Calculated properties

[PBE] TaNbC (P2/m): D(E) averaged from about 0.2 eV below to about 0.2 eV above E_F = 0.309 states/eV per atom
[optB88-vdW] BaZrAu₄Al₄ (P4mm), pressure: 4 GPa: D(E) averaged from about 0.2 eV below to about 0.2 eV above E_F = 0.512 states/eV per atom
[LDA] ordered W₀.₅Mo₀.₅N (Pmm2): D(E) averaged from about 0.2 eV below to about 0.2 eV above E_F = 0.497 states/eV per atom, Fermi velocity averaged over the Fermi surface = 5.747 10⁵ m/s
[PBE] Pb₂Zr₂N₃Br₃ (Pmm2): D(E) averaged from about 0.2 eV below to about 0.2 eV above E_F = 0.419 states/eV per atom
[r2SCAN] HfTiNb₂C₂N₂ (P3m1), +1% strain applied along the [112̄0] axis: D(E) averaged from about 0.2 eV below to about 0.2 eV above E_F = 0.199 states/eV per atom, energy relative to the unstrained structure = 1.531 meV per atom, longitudinal stress in uniaxial tension (+) or compression (−) = 4.728 GPa
[PBE+D3] Li₃Mg (Fm3̄m): D(E) averaged from about 0.2 eV below to about 0.2 eV above E_F = 0.504 states/eV per atom, Fermi velocity averaged over the Fermi surface = 7.896 10⁵ m/s
[PBE] WVO₄ (Cmmm): D(E) averaged from about 0.2 eV below to about 0.2 eV above E_F = 0.442 states/eV per atom, near-E_F spin polarization = 58.89 %, largest atomic spin magnetic moment = 1.674 μ_B
[BLYP] NbV₂MoS₆ (R3), under biaxial strain of +0.5% in the (0001) plane (remark: doubtful: it relaxed to a cell whose proportions differ from the given one's by over 8%): D(E) averaged from about 0.2 eV below to about 0.2 eV above E_F = 0.663 states/eV per atom, near-E_F spin polarization = 37.87 %, largest atomic spin magnetic moment = 1.908 μ_B, energy relative to the unstrained structure = -0.052 meV per atom, mean in-plane stress (negative in compression) = 0.296 GPa
[PBEsol] CoPt₂NiAl₄ (I4mm), (001) plane strained biaxially by +2%, remaining dimensions unchanged: D(E) averaged from about 0.2 eV below to about 0.2 eV above E_F = 0.415 states/eV per atom, near-E_F spin polarization = 4.03 %, largest atomic spin magnetic moment = 0.706 μ_B, mean in-plane stress (negative in compression) = 6.745 GPa
[r2SCAN] Ni₃Fe₄ (C2/m): D(E) averaged from about 0.2 eV below to about 0.2 eV above E_F = 0.670 states/eV per atom, near-E_F spin polarization = -56.29 %, largest atomic spin magnetic moment = 3.002 μ_B
[PW91] Na₄MgAu (I422): D(E) averaged from about 0.2 eV below to about 0.2 eV above E_F = 0.399 states/eV per atom
[PBE] PtPd₃GeSi₃ (Pm): D(E) averaged from about 0.2 eV below to about 0.2 eV above E_F = 0.277 states/eV per atom
[PBE+D3(BJ)] WPF (P6̄m2), pressure: 2 GPa: D(E) averaged from about 0.2 eV below to about 0.2 eV above E_F = 0.871 states/eV per atom
[PBEsol] ScTaIn₂As₂ (F222), under biaxial strain of +0.75% in the (001) plane: D(E) averaged from about 0.2 eV below to about 0.2 eV above E_F = 0.477 states/eV per atom, energy relative to the unstrained structure = 1.207 meV per atom, mean in-plane stress (negative in compression) = 1.492 GPa
[PBEsol] Co2PtNiSi4 (Pm), -0.5% biaxial strain in the (001) plane: D(E) averaged from about 0.2 eV below to about 0.2 eV above E_F = 0.259 states/eV per atom, energy relative to the unstrained structure = 0.729 meV per atom, mean in-plane stress (negative in compression) = -1.817 GPa
[LAK] Cu₂Co₃Ni₃ (P4mm): D(E) averaged from about 0.2 eV below to about 0.2 eV above E_F = 0.626 states/eV per atom, near-E_F spin polarization = -58.89 %, largest atomic spin magnetic moment = 1.983 μ_B